The band of the wag of NH2 bonded to two Mo (one mode per cell) at the reacting site after the step NH3 → NH2* + H* (NH3 dissociates at a bond to H) on bare molybdenum (110) substrate (simulation cell of 1.1 nm²) was studied in r²SCAN+rVV10 (remark: not checked against measurements; the product may have lower forms), where its infrared intensity (per cell, field normal to the surface) equals 0.0 km/mol.